Calculated properties

In2GaS (Cmcm), -1% biaxial strain in the (010) plane by HSE → average DOS within approximately ±0.2 eV of the Fermi level 0.283 states/eV per atom, mean in-plane stress (negative in compression) -1.025 GPa
Ta3Ru2CN4 (P3m1) by WC → average DOS within approximately ±0.2 eV of the Fermi level 0.689 states/eV per atom
Ni4PtAl5 (P4/mmm) by GGA-PBEsol → average DOS within approximately ±0.2 eV of the Fermi level 0.404 states/eV per atom
CaLaZn (I4mm), -1.6% uniaxial strain along [100] by GGA-PBEsol → average DOS within approximately ±0.2 eV of the Fermi level 0.801 states/eV per atom, Fermi velocity averaged over the Fermi surface 2.978 10⁵ m/s, E_strained − E_unstrained 1.232 meV per atom, applied uniaxial stress (σ > 0 for tension) -0.779 GPa